First-principles data

| Formula | Symmetry | Case | Functional | Remark | Result |
|---|---|---|---|---|---|
| Ga_Si near the interface of the Si₃N₄-capped polar faces of Al₀.₂₅Ga₀.₇₅N | - | 5.0 Å into the amorphous Si3N4 from interface 2, the N face, (000-1), of Al0.25Ga0.75N against Si3N4, at a site bonded to 4 N | HSE06 | one site in one model | net spin moment, q = 0 1 μ_B; nearest-neighbor distance of the Ga atom, to N, charge state 0 1.898 Å; IAO charge on the gallium atom (q = 0) 0.93 e; maximum Hirshfeld spin moment on a single atom (N), charge state 0 0.54 μ_B |
| the reaction HCOOH* → HCO* + OH* on Mo(321) precovered with 5.4 I per nm² | - | 1.11 nm² cell | RPBE//rev-vdW-DF2 | the layer rearranges into a higher form than its reference, and a lower one may exist; any barrier to entering the layer is left out | apparent activation energy relative to the gas-phase reactant 1.25 eV |
| alpha-cristobalite SiO₂ (101) surface carrying 4.9 × 10¹⁴ single silanols/cm² | - | band of the Hf-O stretch of OH bonded to Hf (mixed with the bend of OH bonded to Hf; the higher in wavenumber of 2 such; one mode per cell) at the reacting site before the step Hf-O-H* + HfCl4 → Hf-O-HfCl3* + HCl (earlier: HfCl4 binds at O-H and loses Cl as HCl, then H2O replaces the grafted group's Cl with OH, releasing HCl (three times)), 1.6 nm² cell | PBEsol | not checked against measurements; less sure, as it couples to atoms that were held; rough, from few k-points | per-cell infrared absorption intensity summed over x and y in the surface plane 120 km/mol |
| Al₂O₃ on InGaZn₄O₇ (both amorphous) | - | O atom (bonded to 1 Al at 1.79 Å, 2 Zn at 1.93 to 1.97 Å and 1 Mg at 2.17 Å; bonded to the added Mg; 0.5 Å into the amorphous InGaZn4O7 from the interface) at Mg on Zn's site with added H (charge +1; 2.2 Å into the amorphous InGaZn4O7 from the interface) in a stack | HSE06 ΔSCF | atoms' shifts narrowly missed their lab check; one small model of the interface | O 1s core-level shift (CLS) referenced to the same atom in the defect-free cell 0.47 eV |
| Ta cluster of 3 atoms on β-Si₃N₄(101̄0) carrying 4.5 NH₂/nm² and 4.5 NH/nm² | - | lowest heaped or upright form | r2SCAN+rVV10 | may include a change of the surface itself | shortest Ta-Ta bond length in the cluster 2.41 Å; d_min(N_surf) 2.26 Å; qB(cluster) 0.29 e; Σm_Hirshfeld over the cluster atoms (spin only) 2.5 μ_B; energy to detach the cluster from the support with its shape held frozen (positive if bound) 3.60 eV |
| surface step SiHOC(CH₃)(CHC(CH₃)(O))* → SiOC(CH₃)(CHC(CH₃)(O))* + H* on the Ru(101̄1) surface | - | - | rev-vdW-DF2 | the saddle is mainly another motion than the bond's breaking | stretched Si-H bond length in the TS geometry (bond breaking) 1.55 Å; magnitude of the TS imaginary frequency with the slab atoms held fixed 158 cm-1; net adsorbate charge at the transition state from Bader analysis -0.33 e; ZPVE correction to the forward barrier height -0.04 eV |
| dissociation of adsorbed RhCl₃ into RhCl₂* and Cl* on the Al/Rh-terminated (110) surface of RhAl at a Cl precoverage of 5.9 nm⁻² | - | 1.01 nm² cell | rev-vdW-DF2 | this method missed its lab check on clean surfaces' barriers; the saddle has no imaginary mode on a rigid slab; any barrier to entering the layer is left out | apparent activation energy relative to the gas-phase reactant -3.14 eV |
| added P atom in a-Ru₇₂B₂₈ | - | relaxed from the largest voids, mean over sites | r2SCAN | this method missed its lab check; a learned potential made the glass; some hops end in hardly any well; single hops understate the barrier to diffusion | migration barrier of the lowest-energy single hop, relative to its starting site 1.47 eV |
| second transition state in the aqueous oxidation of the Ge-Si bond of GeH2(OH)-SiH3 (a cluster model of SiGe) by H2O2 with F⁻ | - | 3 further explicit waters, etchant at 1 mol/L, its parts already together, multistep oxidation; at this point: Ge-O forms, Ge-Si breaks and O-O breaks | B3LYP-D4/C-PCM | - | length of the Ge–Si bond to the leaving group 2.596 Å; imaginary-mode frequency νi (magnitude) 352 cm-1; bond-forming Ge–O distance 2.651 Å; attack angle relative to the bond to the leaving group 39 deg |
| CH3C(O)2CHC(CH2)O adsorbed on Rh(100) | - | - | rev-vdW-DF2 | - | nearest-neighbour C_ads–Rh_surf distance 2.09 Å; nearest-neighbour O_ads–Rh_surf distance 1.98 Å; length of the longest C-C bond within the adsorbed species 1.54 Å; length of the longest C-O bond within the adsorbed species 1.46 Å |
| reaction Ir(MeCp)(chd)* → Ir(cyclo[CH2CHCHCHCHCH])(MeCp)* + H* on Ir(211) precovered with 1.6 (MeCp) per nm² | - | 1.82 nm² cell, chd: 1,3-cyclohexadiene | rev-vdW-DF2 | this method missed its lab check on clean surfaces' barriers | apparent activation energy relative to the gas-phase reactant -2.25 eV |
| reaction Al(hfac)Cl2* → Al(hfac)Cl* + Cl* on Al/Cu-terminated θ-CuAl2(101) | - | hfac: hexafluoroacetylacetonate | rev-vdW-DF2 | this method missed its lab check; an earlier saddle may be higher | apparent activation energy relative to the gas-phase reactant -1.41 eV |
| gas-phase dissociative ionization e⁻ + Sc(NH2)(NEtMe)2 → Sc(NH2)(NEtMe)⁺ (rearranged) + NEtMe + 2 e⁻ | - | - | ωB97M-V//ωB97X-D3(BJ) | not checked against measurements | thermodynamic threshold energy at 0 K 8.95 eV |
| gas-phase protolysis Pt(CH3)2CpI + HI → Pt(CH3)CpI2 + CH4 | - | - | ωB97X-D3(BJ) | - | R_Pt–C (reacting bond in reactant 1) 2.05 Å; Mayer bond order of the reacting Pt-C bond in the first reactant 0.93; q(Pt) (Hirshfeld, reactant 1) 0.45 e; bond distance d(H–I) (reactant 2, reacting bond) 1.61 Å; MBO(H–I) for the reacting bond in the second reactant 0.99 |
| cubic SrTiO₃ (Pm-3m) with a 6.25% Sb fraction on the Ti sublattice (1.0×10²¹ cm⁻³) | - | periodic array of neutral dopants, at the undoped r2SCAN lattice, no spin-orbit coupling | HSE06 on r2SCAN geometries | not checked against measurements; forms that distort the whole host were lower | host-core-aligned shift of the valence band maximum (VBM) with doping -0.087 eV; spectral weight retained by the valence band edge 99 %; projection of the VBM state onto Sb 0.0 %; shift of the conduction band minimum on doping, referenced to the host atomic cores 0.077 eV; remaining spectral weight at the bottom of the conduction band 90 %; CBM weight on Sb 0.1 % |
| dipalladium silicide | P6̄2m, #189 | In diffusing by the vacancy mechanism, on Pd's site, paired with a vacancy of Pd, rich limits set by the pure elements or spontaneous vacancies, ignoring other compounds | r2SCAN | this method missed its lab check; diffusion in real samples may be far faster | diffusion activation energy at the equilibrium vacancy concentration under Pd-rich conditions 2.58 eV; diffusion activation energy at the equilibrium vacancy concentration under Si-rich conditions 1.54 eV |
| InP (F-43m) with N on 3.12% of the P sites (6.1×10²⁰ cm⁻³) | - | periodic array of neutral dopants, at the undoped r2SCAN+rVV10 lattice, no spin-orbit coupling | TASK on r2SCAN geometries | not checked against measurements | theoretical bandgap of the undoped material 1.835 eV; theoretical Eg between filled and empty bands (doped supercell, sampled k-points) 1.339 eV |
| monoclinic ZrO2 | P21/c | Ru on Zr's site, charge +2, spin 1, about C1 symmetry, nucleus: Ru with 7 O at 1.84 to 2.15 Å, part of the defect and with the most spin | HSE06 | the ground state is unsure | ∫(ρ↑ − ρ↓) dV over the atom's Voronoi cell 1.380 electrons; s-projected spin magnetization within the atom's PAW sphere 0.006 electrons; p-projected spin magnetization within the atom's PAW sphere 0.010 electrons; d-orbital spin population in the atom's PAW sphere 1.345 electrons |
| Zn_5/ML-MoTe₂ (ML = monolayer) | - | unreacted with the surface | rev-vdW-DF2 | the same calculation in r2SCAN+rVV10 missed its lab check | heaped or upright form energy, taken relative to the flat-lying form 0.13 eV |
| amorphous HfO2 on amorphous In3GaZn2O8 | - | O atom (bonded to 2 Al at 1.78 to 1.82 Å and 1 Zn at 1.88 Å; bonded to the added Al; 1.2 Å into the amorphous HfO2 from the interface) at an O vacancy with 2 Al in place of 2 Hf beside it (charge 0; 1.1 Å into the amorphous HfO2 from the interface) in a stack | HSE06 ΔSCF | atoms' shifts narrowly missed their lab check; one small model of the interface; includes a wider rearrangement of the stack; atoms move off their sites | O 1s core-level shift (CLS) referenced to the same atom in the defect-free cell -0.16 eV |
| polar orthorhombic (Pca21) HfO2 with La on 6.25% of the cation sites and compensating vacancies on 1.56% of the O sites | - | (111) film at +2% biaxial strain, one quasi-random Hf30La2O63 cell, uniform polarization reversal through the tetragonal structure | r2SCAN+rVV10 | the tetragonal structure is distorted | volume per cation site at the transition state 34.36 Å^3; theoretical electronic band gap (at the transition state) 3.9 eV |
| single Rh impurity atom in glassy SiOₓ with x = 1.5 | - | charge -1, mean over cells' lowest sites | r2SCAN | the glass is a bond-switching model | N↑ − N↓ 0.0 μ_B |
| the reactant complex of the gas-phase protolysis Ta(OH)3Br2 + H2O → Ta(OH)4Br + HBr | - | singlet | r2SCAN-D4//ωB97X-D3(BJ) | not checked against measurements | H_rel (298 K, separated reactants as zero) -61.2 kJ/mol |
| TS of the protolysis SiH₂I₂(g) + CH₃C(O)OH(g) → SiH₂IOC(CH₃)(O)(g) + HI(g) | - | singlet path | ωB97X-D3(BJ) | - | r(H–I) for the bond being formed 2.37 Å; Mayer bond order between the bond-forming H and I atoms 0.20 |
| amorphous In-Ga-O with In:Ga = 1:2 | - | O atom (bonded to 3 Ga; 3.08 Å from the defect) at interstitial H (charge -1; as H on metal; nearest metals Ga at 1.7 Å, Ga at 1.9 Å, In at 3.3 Å, Ga at 3.4 Å and Ga at 3.4 Å) | HSE06 on r2SCAN geometries | such values missed their lab check; a learned potential made the glass; usually not the lowest form at this charge | ¹⁷O quadrupolar coupling constant C_Q 5.62 MHz |
| interstitial molecular N₂ in amorphous InGaZnO₄ | - | mean over sites beside voids | HISS | a learned potential made the glass; not checked against measurements; a lower hop is often missed; one hop doesn't show how mobile it is | E_mig of the lowest-barrier single jump of N₂ at q = 0 1.76 eV |
| MgZnO₂ (Pmc21) with 6.25% of the Mg sites occupied by Mo (1.3×10²¹ cm⁻³) | - | ordered alloy, periodic array of neutral dopants, at the undoped r2SCAN lattice, site symmetry 1, no spin-orbit coupling | HSE06 on r2SCAN geometries | not checked against measurements; another form is close in energy, and other methods may prefer it; unreliable, as the coarse k-mesh may polarize the carriers falsely | VBM exchange splitting ΔEex (minority − majority) 0.024 eV; conduction-band-edge spin splitting ΔEc (minority − majority) -0.003 eV |
| cadmium monosulfide | P6₃mc, #186 | wurtzite structure, in tension along [2-1-10], other stresses relaxed | r2SCAN | - | volumetric strain at a tensile strain of 20% -3.0 %; volumetric strain at a tensile strain of 20.6% -3.6 %; volumetric strain at a tensile strain of 21.2% -4.7 % |
| added Mg atom in a-SnO₂ | - | charge +2, Fermi level at mid-gap, mean over cells' lowest sites | r2SCAN | not checked against measurements; a learned potential made the glass | solution energy with respect to elemental bulk Mg -6.44 eV; E_sol vs. isolated Mg atom -8.15 eV |
| amorphous In-Ga-O with In:Ga = 3:1 | - | O atom (bonded to 4 In; 3.10 Å from the defect) at an O vacancy (charge +2; the missing O was bonded to 3 In; nearest metals In at 2.2 Å, In at 2.3 Å, In at 2.4 Å, Ga at 3.6 Å and Ga at 3.8 Å) | LAK on r2SCAN geometries | such values missed their lab check; a learned potential made the glass; includes a lasting rearrangement of the glass | ¹⁷O quadrupolar coupling constant C_Q -0.85 MHz |
| elementary step *SiCl₂F → *SiClF + *Cl on tetragonal-phase MoSi₂(110) with mixed Mo/Si termination | - | - | harmonic transition-state theory on rev-vdW-DF2 | this method missed its lab check on barriers | log10(kf/s⁻¹) at 200 °C 12.5; log10(kf/s⁻¹) at 300 °C 12.6; log10(kf/s⁻¹) at 400 °C 12.7; log10 kb (s⁻¹ per site, unit coverages) at 300 °C 11.5 |
| amorphous In-Zn-O with In:Zn = 1:3 | - | Zn atom (bonded to 4 O at 1.89 to 2.00 Å), defect-free, quenched sample 5 | HSE06 on r2SCAN geometries | such values missed their lab check; a learned potential made the glass | ⁶⁷Zn quadrupolar coupling constant C_Q -23.2 MHz |